DFT results

Al4GeHfO10 in Amm2; SevenNet-0+D3(BJ) (machine-learned potential) (remark: without LO-TO splitting); highest phonon wavenumber at q = 0 (without LO–TO splitting) 871 cm⁻¹
CaCu4Tl in F-43m; vdW-DF-C09; lowest optical phonon frequency at Γ (imaginary shown as negative) 96.03 cm⁻¹
W3Mn in Fm-3m; PBEsol; magnetic moment 0.2 μB/atom
Y2Ge2O7 in C2/m, (001) biaxial strain, ε = +2%; PBEsol; strain energy per atom 5.655 meV/atom; average in-plane normal stress (+ tensile, − compressive) 3.340 GPa